an O vacancy with added N near the interface of amorphous Al2O3 on amorphous InGa3Zn2O8, 0.7 Å into the amorphous Al2O3 from interface 1 by TASK (remark: one site in one model; one charge is only metastable; the glass itself may hold the carrier; includes a wider rearrangement of the stack; its depth differs with its charge; the same calculation in HSE06 missed its lab check) → Et − Ev (+3/+2), a-InGa3Zn2O8 -0.66 eV
N_O with added H near the a-HfO2/a-InGa3Zn2O8 interface, a-InGa3Zn2O8 side of interface 1, d = 6.4 Å by TASK (remark: one site in one model; the passivant doesn't stay bonded at the defect; includes a wider rearrangement of the stack; its depth differs with its charge; the same calculation in HSE06 missed its lab check) → Et − Ev (+2/0), a-InGa3Zn2O8 0.03 eV